Computed values

r2SCAN+rVV10 run on α-cristobalite SiO2(101) with a single-silanol density of 4.9 nm⁻², band of the bend of OH bonded to Si (mixed with the Si-O stretch of OH bonded to Si; motion of the slab's own bonds; the 3rd highest in wavenumber of 3 such; 2 modes per cell) at the reacting site before the step Zr-O-H* + HfCl4 → Zr-O-HfCl3* + HCl (earlier: ZrCl4 binds at O-H and loses Cl as HCl, then H2O replaces the grafted group's Cl with OH, releasing HCl (three times)), cell covering 1.6 square nanometres (remark: not checked against measurements) finished: absolute IR intensity A per cell (E-field perpendicular to the surface) = 66 km/mol